{"formula": "V3FeCo4", "sg": "I4/mmm", "case": "under an applied pressure of 7.5 GPa", "xc": "PBEsol", "change in volume [%]": -2.785}